| Compound | Space group | Case | Theory | Remark | Result |
|---|---|---|---|---|---|
| polar orthorhombic (Pca21) Hf0.5Zr0.5O2 with La on 6.25% of the cation sites and compensating vacancies on 1.56% of the O sites | - | (001) film at -1% biaxial strain, one quasi-random Hf15Zr15La2O63 cell, uniform polarization reversal with oxygen crossing the cation planes, through Pbcm | r2SCAN+rVV10 | this method missed its lab check; real films switch at far lower fields | E_c,int from the path's maximum slope, forward direction 16.9 MV/cm; intrinsic coercive field for backward switching, from the steepest slope of the energy path 15.9 MV/cm |
| the gas-phase protolysis Rh(Me-amd)(CO)2 + CH3OH → Rh(CH3O)(CO)2 + HMe-amd | - | HMe-amd: N,N'-dimethylacetamidine, Me-amd: N,N'-dimethylacetamidinate | transition-state theory with Eckart tunneling on PW6B95-D3(BJ)//ωB97X-D3(BJ) | the same calculation in ωB97M-V missed its lab check on rates; in ωB97M-V at 300 °C it's limited by the products' separation, so only an upper bound | log10 of the bimolecular rate constant in cm³/(molecule·s) at 100 °C (high-pressure limit) -24.6; log10 of the bimolecular rate constant in cm³/(molecule·s) at 200 °C (high-pressure limit) -20.9; log10 of the bimolecular rate constant in cm³/(molecule·s) at 300 °C (high-pressure limit) -18.5; log10 of the bimolecular rate constant in cm³/(molecule·s) at 400 °C (high-pressure limit) -17.2 |
| the gas-phase dissociative electron attachment e⁻ + WOBr4 → WOBr3 + Br⁻ | - | - | B2GP-PLYP-D3(BJ)//ωB97X-D3(BJ) | not checked against measurements | E_th (thermochemical, 0 K) -0.91 eV |
| low-density a-InGaZnO4 (ρ = 5.24 g/cm³) | - | O atom (of a hydroxyl; neighbours Ga at 2.02 Å (which has 5 O), In at 2.06 Å (5 O); H at 0.981 Å; 0.98 Å from the defect) at interstitial H (charge +1; as a hydroxyl; nearest metals Ga at 2.5 Å, Ga at 2.6 Å, Zn at 2.6 Å, In at 2.7 Å and Ga at 2.9 Å), broadened by 1 eV, energy scale aligned to the experimental peak of ZnO | r2SCAN with a full core hole | not checked against measurements; a learned potential made the glass | O K-edge peak absorption cross section (single peak) 1.14 Mb |
| freestanding ZrO2 membrane with (100) faces and 8 cation layers, derived from the tetragonal P42/nmc polymorph | - | 5 adsorbed H2O per face per 37 Å² surface unit cell, indices based on a 3.6 × 3.6 × 5.2 Å unit cell | r2SCAN on r2SCAN+rVV10 geometries | the same calculation in r2SCAN+rVV10 missed its lab check; rough, as the bare film leaves this phase | adsorption energy per H2O relative to the bare film (negative if favorable) -0.961 eV |
| RuO2 | P42/mnm | H trapped at a vacancy of Ru | r²SCAN | not checked against measurements; run without spin, though r2SCAN would give the crystal moments; it has a very soft mode at the vacancy, so its vibrations are rough | base-10 logarithm of the number of vacancies per host atom needed to bind half of the hydrogen atoms at 100 °C -19.0; base-10 logarithm of the number of vacancies per host atom needed to bind half of the hydrogen atoms at 400 °C -11.0; base-10 logarithm of the number of vacancies per host atom needed to bind half of the hydrogen atoms at 800 °C -7.2 |
| diffusion of the Mo vacancy along the coincidence interface of tetragonal MoSi2(110) with Ru(0001) | - | 7:19 surface unit cells, twist angle 4.2°, in-plane strain in Ru of 1.6% and 1.3% | GGA-PBEsol | the same calculation in r2SCAN missed its lab check; an idealized interface | ΔE_seg (reference: same defect in bulk MoSi2, negative = segregation favored) -1.53 eV |
| an isolated pair of neutral V and I atoms | - | lowest electronic state found, relative to the separate atoms | scalar-relativistic ωB97M-V | not checked against measurements | pair interaction energy at an interatomic distance of 1.3 Å 52.22 eV; pair interaction energy at an interatomic distance of 1.4 Å 34.91 eV; pair interaction energy at an interatomic distance of 1.5 Å 22.97 eV; pair interaction energy at an interatomic distance of 1.6 Å 14.58 eV; pair interaction energy at an interatomic distance of 1.8 Å 4.878 eV; pair interaction energy at an interatomic distance of 2 Å 0.075 eV |
| Mg in place of one Ir atom in the top plane of the Ir(111) surface | - | - | r2SCAN+rVV10 on rescaled rev-vdW-DF2 geometries | the same calculation in rev-vdW-DF2 missed its lab check on pure metals | formation energy of substitutional Mg on the Ir site (referenced to the elemental solids) -1.55 eV; solute segregation energy (zero at the corresponding site 4.4 Å deep, negative where this site is more stable) -0.97 eV |
| hydroxylated m-HfO2(-111) slab with 2.3 singly coordinated and 2.3 bridge-bonded OH groups per nm² of surface | - | surface Hf atom (bonded to 7 O, and to F of the adsorbate; 1.9 Å below the adsorbate-free surface's top heavy atom) beside intact adsorbed WF6, adsorbate coverage of 0.76 per nm² | r2SCAN+rVV10 | - | shortest Hf–O bond length 2.00 Å; max. Hf-O bond distance 2.38 Å; d(Hf–F_ads) 2.14 Å |
| BPSG oxide with atomic ratios B/Si = 3/14 and P/Si = 2/14 (simulation cell Si28B6P4O75) | - | one CH4 molecule, solute at rest in its lowest-energy site in one amorphous cell, centred 3.03 Å from the nearest atom of the solute-free host, minimum solute–host separation r(H–O) = 2.47 Å | r2SCAN+rVV10 | the glass is a bond-switching model | net charge of the molecule from Bader analysis 0.02 e; maximum bond length in the molecule 1.095 Å; maximum displacement magnitude among the glass matrix atoms 0.12 Å; host strain energy 0.01 eV |
| gas-phase fragmentation of the InO⁻ anion to In⁻ and atomic O | - | - | ωB97M-V//ωB97X-D3(BJ) | not checked against measurements; an atom's spin-orbit lowering may be too small | energy of dissociation at 0 K 5.22 eV |
| Mo(110)-(2×1)-O (θ = 1/2, 3-fold hollow sites) | - | C atom (in C3H9Si; bonded to 3 H and Si; one of 3 alike) of reacted SiMe3(OMe) (split into C3H9Si (on O) and CH3O (on Mo)), adsorbate coverage of 0.89 per nm² | r2SCAN+rVV10 | other products may be lower | shortest C–H bond length 1.09 Å; max. C-H bond distance 1.10 Å; C-Si bond distance 1.86 Å; vertical distance above the highest heavy atom of the adsorbate-free surface 2.3 Å |
| fourth transition state in the aqueous cleavage of the Si-Si bond of SiH2F-SiH3 (a cluster model of silicon) by F⁻ | - | 3 further explicit waters, etchant at 1 mol/L, associative path; at this point: 2 H transfers | B3LYP-D4/C-PCM | - | Si–Si distance to the leaving group 6.056 Å; absolute value of the imaginary frequency 650 cm⁻¹ |
| non-crystalline Ga2O3 | - | Ga atom (bonded to 4 O; to 5 O without the defect; 2.38 Å from the defect) at an O vacancy (charge +2; the missing O was bonded to 3 Ga; nearest metals Ga at 2.4 Å, Ga at 2.4 Å, Ga at 3.0 Å, Ga at 3.2 Å and Ga at 3.5 Å) | r²SCAN | such values missed their lab check; a learned potential made the glass; includes a lasting rearrangement of the glass; the sign means little, as η is near 1 | ⁷¹Ga quadrupolar coupling constant C_Q 22.0 MHz; η (EFG) 0.96 |
| aqueous-phase Si–N bond breaking by HF in silicon nitride modeled by the Si(NH2)2F-NHSiH3 cluster | - | 2 additional explicit waters, etchant concentration 1 mol/L, associative mechanism, alternative to the lowest-energy path located | r2SCAN-D4/SMD//B3LYP-D4 | this method missed its lab check; the vibrations don't confirm a saddle; ωB97M-V's Si-N barriers are far below those from measured etch rates | activation free energy at 25 °C (largest rise from the reactants or any earlier minimum) 48.5 kJ/mol |
| gas-phase reaction SnCl2(NH2)⁻ → SnCl2 + NH2⁻ | - | - | ωB97M-V//ωB97X-D3(BJ) | not checked against measurements | energy of dissociation at 0 K 4.00 eV |
| gaseous PdCl2(PMe3) | - | name: dichloro(trimethylphosphine)palladium | B2GP-PLYP-D3(BJ)//ωB97X-D3(BJ) | not checked against measurements | vertical IP 8.79 eV; IP_ad 8.58 eV; electron affinity (vertical) 1.29 eV; electron affinity E(optimized neutral) − E(optimized anion) 1.80 eV; vertical detachment energy (VDE) of the anion 2.41 eV |
| gas-phase dissociation SiH3(OAc)⁺ (in loosely held pieces) → SiH3 + OAc⁺ (rearranged) | - | - | ωB97M-V//ωB97X-D3(BJ) | not checked against measurements | energy of dissociation at 0 K 2.70 eV |
| 4H-carborundum | P63mc | cobalt diffusing interstitially, path: the lowest for long-range travel within one plane, charge 0 | r²SCAN | the supercell may bias an open shell's anisotropy; not checked against measurements | dE_m/dε for in-plane biaxial strain, (001) plane (ε > 0 in tension) -133 meV/%; min. dE_m/dε over orientations (uniaxial stress ∥ [100], tensile ε > 0) -123 meV/%; highest change in migration barrier per unit tensile strain over all orientations, uniaxial stress along [100] 28 meV/% |
| interstitial H in amorphous In-Ga-Zn oxide (In:Ga:Zn = 4:1:1) | - | mean over samples | HSE06 (relaxed in HSE06) | a learned potential made the glass; the activation energy is too high, to judge by measurements | effective long-range hopping barrier with the deepest site as energy zero, charge +1 1.40 eV |
| Al–Cs pair (neutral atoms, isolated) | - | lowest electronic state found, head-on collision, vs. center-of-mass energy | scalar-relativistic ωB97M-V | not checked against measurements | closest-approach distance at 1000 eV 0.554 Å; closest-approach distance at 3000 eV 0.3708 Å |
| CH3CH2C* dissociation to CH3CHC* + H* at the (10-15) surface of ruthenium | - | - | rev-vdW-DF2 | - | r(C···H) of the scissile bond in the transition structure 1.58 Å; ν‡ (magnitude of the imaginary frequency, fixed slab) 851 cm⁻¹; net charge on the adsorbate at the saddle point (Bader partitioning) -0.53 e; zero-point energy correction to the forward activation energy -0.11 eV |
| SiO2(101) surface in the α-cristobalite phase with a silanol number of 4.9 OH/nm² (single silanols) | - | etch step (*O)2SiCl2 + HF(g) → (*O)SiCl2F + *OH (HF breaking the Si-O back bond; once the site has reacted with 1 HCl), cell area 1.63 nm² | HSE06-D3(BJ)//r2SCAN+rVV10 with a ωB97M-V cluster correction | r2SCAN+rVV10 missed its lab check on barriers | energy barrier from the adsorbed reactants to the transition state 1.73 eV; ΔE‡ measured from the separated reactants 1.13 eV; reverse activation energy 1.13 eV |
| alpha-tin(II) oxide | - | aluminum-for-tin substitution (AlSn), optimal growth conditions for doping, Al at -4.02 eV and Sn at 0 eV on a chemical-potential scale where the pure elements are 0 | r2SCAN+rVV10 with HSE06 band edges + a hydrogenic model with r2SCAN's band mass | an unsure finite-size correction; not checked against measurements | defect formation energy at the valence band maximum (q = 0) 2.31 eV |
| an isolated pair of neutral H and Y atoms | - | lowest electronic state found, head-on collision, by centre-of-mass energy | scalar-relativistic LDA | not checked against measurements | closest-approach distance at 1000 eV 0.1792 Å; closest-approach distance at 3000 eV 0.0947 Å |
| polar orthorhombic (Pca21) Hf0.5Zr0.5O2 with Ba on 6.25% of the cation sites and compensating vacancies on 3.12% of the O sites | - | ε_biax = +2%, (111) film, one Hf15Zr15Ba2O62 SQS, monodomain, axes: 1 long, 3 along P (P = 0 in fluorite) | r2SCAN+rVV10 | the polar phase is strongly distorted; functionals disagree widely | electronic (clamped-ion) part of the piezoelectric coefficient e33 0.41 C/m²; internal-strain part of the piezoelectric stress constant e33 -1.88 C/m² |
| hafnium zirconate | Pc | hydrogen interstitial (H_i), total magnetic moment 1 μB for q = 0 and 0 μB for q = -1 | DD-r2SCAN | one charge is never the lowest (negative U) | mass-weighted displacement ΔQ between charge states 0 and -1 5.65 amu^½ Å; ΔR_max between charge states 0 and -1 0.64 Å |
| bare CoSi2(111), ending in a Si-Co-Si trilayer | - | surface Si atom (bonded to 3 Co and 2 Si, and to O of the adsorbate; level with the adsorbate-free surface's top heavy atom) beside intact adsorbed CO2, coverage 0.91 per nm² | r2SCAN ΔSCF on r2SCAN+rVV10 geometries | its lab check passed, but had no case like this | Si 2p3/2 BE (vs. E_F, one-point calibration to experiment) 99.76 eV; Si 2p3/2 BE shift from the substrate signal 0.37 eV; Si 2p3/2 XPS shift due to initial-state effects, measured from the substrate's own peak 0.38 eV; final-state contribution to the Si 2p3/2 core-level shift relative to the substrate peak -0.01 eV |
| gas-phase reaction Ru(chd)(CO)2 + Si(OH)2(OSiH3)2 → RuH(OSi(OH)(OSiH3)2)(chd)(CO)2 | - | second reactant: a molecular model of a geminal silanol; surface modeled: silica; chd: 1,3-cyclohexadiene | PW6B95-D3(BJ)//ωB97X-D3(BJ) (ωB97X-V for some structures) | not checked against measurements; the new group bends back onto the metal, which a surface may not allow | reaction enthalpy ΔH_r (298 K) -32.6 kJ/mol |
| phosphosilicate glass (PSG) with P:Si = 1:8 (Si32P4O74 model) | - | reaction Si-O + HBr → Si-Br + H-O of one molecule with one Si-O bond, at a typical Si–O–Si linkage of 158°, breaking bond 1.61 Å, target Si bonded to 4 O, leaving O to 2 Si | rev-vdW-DF2 on r2SCAN+rVV10 geometries | the same calculation in r2SCAN+rVV10 missed its lab check on reaction energies; the glass is a bond-switching model | ΔE_r with respect to the isolated gas molecule and the empty glass host (exothermic if < 0) 0.74 eV |
| amorphous Al2O3 | - | one Kr atom, at one cell's lowest site, centred 0.66 Å from the nearest atom of the undisturbed glass, closest contact Kr to O 2.94 Å, at rest | r2SCAN+rVV10 | a learned potential made the glass; bonds of the glass change | highest harmonic frequency of the guest (host atoms fixed) 120 cm⁻¹; harmonic wavenumber ν̃ of the 2nd highest guest mode in a rigid glass matrix 110 cm⁻¹; harmonic vibrational frequency of the guest's 3rd highest mode with the glass atoms frozen 80 cm⁻¹ |